DFT results

crystal, system, theory, remark, XPS chemical shift of Ta 4f7/2 from the substrate component [eV]
adsorbate-free cubic-phase TaN(100) with structural distortion, "surface Ta atom (bonded to 3 N, and to 2 O of the adsorbate; 0.2 Å above the adsorbate-free surface's top heavy atom) beside reacted O3 (split into 3 × O (on Ta)), areal coverage of 0.65 per square nanometer", RPBE ΔSCF on r²SCAN+rVV10 geometries, "its lab check passed, but had no case like this; the thin slab distorts; the surface is metastable, as it has a lower form; the slab is probably too thin, so it may be 0.4 eV off; other products may be lower", 0.44